DFT results

DFT (r2SCAN) run on Sc2Ir5InSi2 (space group P4/mbm) finished: bandgap calculated with spin–orbit coupling (SOC) = 0.00 eV
hybrid DFT (HSE06) run on Na4CoIr3S8 (space group R-3m) finished: bandgap calculated with spin–orbit coupling (SOC) = 1.64 eV
DFT (r2SCAN) run on In3Sn (space group I4/mmm) finished: bandgap calculated with spin–orbit coupling (SOC) = 0.00 eV
DFT (r2SCAN) run on TaCoPd (space group Cmcm) finished: bandgap calculated with spin–orbit coupling (SOC) = 0.00 eV